Computed values

Nb$_{4}$BCTe$_{2}$ (P$\bar{3}$m1, no. 164) by SevenNet-0 (machine-learned potential) => lowest ω$_{opt}$(Γ) (< 0 if imaginary) -238.0 cm^-1
LuAuSn (F-43m), at 1 GPa by DFT-PBEsol => lowest ω$_{opt}$(Γ) (< 0 if imaginary) 136.4 cm^-1
WMoS$_{4}$ (P$\bar{6}$m2, no. 187), (0001) biaxial strain, ε = +2% by PET-OMat-S+D3(BJ) (machine-learned potential) => lowest ω$_{opt}$(Γ) (< 0 if imaginary) 25.51 cm^-1
La$_{2}$WS$_{6}$ (R$\bar{3}$, no. 148) by PET-OMAD-S (machine-learned potential) => lowest ω$_{opt}$(Γ) (< 0 if imaginary) -28.00 cm^-1
BaPd2Bi2 (P4/mmm) by rev-vdW-DF2 => lowest ω$_{opt}$(Γ) (< 0 if imaginary) -33.31 cm^-1
Be2RuPt (P4/mmm), at 6 GPa by DFT-PBE (remark: doubtful) => lowest ω$_{opt}$(Γ) (< 0 if imaginary) 222.0 cm^-1
WHfSi$_{2}$ (P$\bar{6}$m2, no. 187) by DFT-PBE => lowest ω$_{opt}$(Γ) (< 0 if imaginary) 106.8 cm^-1
cubic SrZrO3 (Pm-3m) by DFT-PBE => lowest ω$_{opt}$(Γ) (< 0 if imaginary) -68.86 cm^-1, average electronic part of the relative permittivity 4.587, directionally averaged long-wavelength refractive index 2.142, double refraction (n$_{e}$ − n$_{o}$) 0.000